Simulation summary

Calculations on gaseous Se(NH2) (name: amidoselenium) with binary-encounter-Bethe (BEB) theory on G0W0 levels//ωB97X-D3(BJ) (remark: not checked against measurements) yield an ionization rate constant Kiz for Maxwellian electrons at Te = 2 eV of 5.1e-16 m³/s, an ionization rate constant Kiz for Maxwellian electrons at Te = 3 eV of 3.1e-15 m³/s, an ionization rate constant Kiz for Maxwellian electrons at Te = 5 eV of 1.6e-14 m³/s and an ionization rate constant Kiz for Maxwellian electrons at Te = 10 eV of 6.5e-14 m³/s.
With binary-encounter-Bethe (BEB) theory on G0W0 levels//ωB97X-D3(BJ), we obtain for gaseous AlCl(OtBu) (name: (tert-butoxo)chloroaluminium) (remark: not checked against measurements) an ionization rate constant Kiz for Maxwellian electrons at Te = 2 eV of 4.8e-16 m³/s, an ionization rate constant Kiz for Maxwellian electrons at Te = 3 eV of 3.9e-15 m³/s, an ionization rate constant Kiz for Maxwellian electrons at Te = 5 eV of 2.6e-14 m³/s and an ionization rate constant Kiz for Maxwellian electrons at Te = 10 eV of 1.4e-13 m³/s.